1. alpha-GaN, complex formed by a manganese atom occupying a gallium lattice site and a silicon atom occupying a gallium lattice site, charge 0, spin 5/2, about Cs symmetry, nucleus: Ga with 4 N at 1.91 to 1.96 Å, 3.2 Å from the atom with the most spin, mean of 2 alike: DD-PBE0 on HSE06 geometries (remark: the isotropic part lacks core polarization) isotropic hf interaction constant a of ⁶⁹Ga 8.60 MHz, ⁶⁹Ga anisotropic hyperfine parameter b (A∥ = a + 2b) 0.59 MHz